{"formula": "Rh-terminated Rh/Ru bilayer on Ir(111) at 50 °C and an imposed strain ε = −0.2%", "xc": "RPBE harmonic vibrations", "stretching frequency ν(M–CO) at the on-top site [1/cm]": 473}
{"formula": "MgCdTe2", "sg": "R3m", "xc": "DFT (r2SCAN)", "density [g/cc]": 4.71, "formation energy ΔEcp relative to the most competing phases [meV/atom]": 2, "E_coh per atom [eV/atom]": 2.64}
{"formula": "cation-first junction between MgCdSe₂ and underlying In₄PAs₃ held at +1% strain", "xc": "HSE06 with PBE spin-orbit shift and PBE potential alignment", "remark": "positive if it keeps its carrier in the second material", "valence band offset (VBO) [eV]": 1.51}
{"formula": "NbAsS₂", "sg": "R3̄m, rhombohedral", "xc": "r2SCAN+rVV10", "largest local moment [μ_B]": 0.37, "magnetization [T]": 0.00, "modulus of the electron spin polarization P(EF) [%]": 0.0, "E(lowest non-FM order) − E(FM) [meV per magnetic atom]": -8}